formula, space group, functional, remark, result
TaTiW, "Imma, No. 74", EAM (force field), without LO-TO splitting, highest phonon wavenumber at q = 0 (without LO–TO splitting) 443 cm-1
Ca₅NbO₆, "C2/m, No. 12", GGA-PBEsol, -, bulk elastic modulus 134 GPa
Bi2S2Te, I4/mmm, r2SCAN+D3(BJ), -, V/N 27.3 Å3/atom
PbSe₂Sr, "R3̄m, No. 166", GGA-PBEsol, -, harmonic mean of the directional hole effective masses 0.319 m0